Q: What does rev-vdW-DF2//r2SCAN+rVV10 give for a full inhibitor layer of trichloro(propyl)silane (bound by Si(nPr)Cl3 + H* → SiC3H7Cl2* + HCl) on amorphous SiO2 surface with an OH density of 4.1 nm⁻² (1.45 nm² cell, 2.8 molecules per nm²) (remark: r2SCAN+rVV10 missed its lab check on layers' densities and losses; one patch of a glass that a learned potential made; the slab has a lower form; this layer may not form)?
A: The average ΔE of reaction per molecule is -0.41 eV and the reaction energy of putting back the most weakly held molecule is -0.34 eV.

Q: What does rev-vdW-DF2//r2SCAN+rVV10 give for a full inhibitor layer of trichloro(propyl)silane (bound by Si(nPr)Cl3 + H* → SiC3H7Cl2* + HCl) on amorphous HfO2 surface with an OH density of 6.7 nm⁻² (1.19 nm² cell, 2.5 molecules per nm²) (remark: r2SCAN+rVV10 missed its lab check on layers' densities and losses; one patch of a glass that a learned potential made)?
A: The average ΔE of reaction per molecule is -0.66 eV and the reaction energy of putting back the most weakly held molecule is -0.45 eV.

Task: estimate the RPBE//r2SCAN+rVV10 result for a full inhibitor layer of diethyl sulfide (bound by Et2S → C2H5S* + C2H5*) on clean W(110) surface (1.48 nm² cell, 2.7 molecules per nm²) (remark: r2SCAN+rVV10 missed its lab check on layers' densities and losses).
Answer: average ΔE of reaction per molecule -1.39 eV and reaction energy of putting back the most weakly held molecule -0.84 eV

Q: What does optB88-vdW//r2SCAN+rVV10 give for a full inhibitor layer of butanoic acid (bound by nPrCOOH + OH* → C4H7O2* + H2O) on amorphous Al2O3 surface with an OH density of 7.2 nm⁻² (1.11 nm² cell, 4.5 molecules per nm²) (remark: r2SCAN+rVV10 missed its lab check on layers' densities and losses; one patch of a glass that a learned potential made; the slab has a lower form)?
A: The average ΔE of reaction per molecule is -0.66 eV and the reaction energy of putting back the most weakly held molecule is -0.71 eV.

Task: estimate the r2SCAN+rVV10 result for a full inhibitor layer of hexafluoroacetylacetone (enol) (bound by Hhfac → C5HO2F6* + ½ H2) on clean Cu(111) surface (1.48 nm² cell, 2.7 molecules per nm²) (remark: this method missed its lab check on layers' densities and losses).
Answer: average ΔE of reaction per molecule -0.97 eV and reaction energy of putting back the most weakly held molecule -1.08 eV

Q: What does optB88-vdW//r2SCAN+rVV10 give for a full inhibitor layer of acetic acid (bound by AcOH → C2H3O2* + ½ H2) on TiN(100) (clean surface) (1.78 nm² cell, 5.6 molecules per nm²) (remark: r2SCAN+rVV10 missed its lab check on layers' densities and losses)?
A: The average ΔE of reaction per molecule is -2.47 eV and the reaction energy of putting back the most weakly held molecule is -2.49 eV.

Task: estimate the r2SCAN+rVV10 result for a full inhibitor layer of methanethiol (bound by MeSH → CH3S* + ½ H2) on clean Mo(110) surface (1.54 nm² cell, 7.8 molecules per nm²) (remark: this method missed its lab check on layers' densities and losses; its electronic state is in doubt).
Answer: average ΔE of reaction per molecule -2.23 eV and reaction energy of putting back the most weakly held molecule -1.57 eV

Task: estimate the ωB97M-V//r2SCAN+rVV10 result for a full inhibitor layer of 2,2,6,6-tetramethyl-3,5-heptanedione (enol) (bound by Hthd + NH2* → C11H19O2* + NH3) on amorphous Si3N4 with 4.3 NH2 and 4.3 NH per nm² (1.16 nm² cell, 1.7 molecules per nm²) (remark: r2SCAN+rVV10 missed its lab check on layers' densities and losses; one patch of a glass that a learned potential made; the slab has a lower form; this layer may not form).
Answer: average ΔE of reaction per molecule -0.73 eV and reaction energy of putting back the most weakly held molecule -0.97 eV

Q: What does optB88-vdW//r2SCAN+rVV10 give for a full inhibitor layer of butanoic acid (bound by nPrCOOH → C4H7O2* + ½ H2) on bare Ru(0001) (1.57 nm² cell, 6.3 molecules per nm²) (remark: r2SCAN+rVV10 missed its lab check on layers' densities and losses)?
A: The average ΔE of reaction per molecule is -1.65 eV and the reaction energy of putting back the most weakly held molecule is -1.48 eV.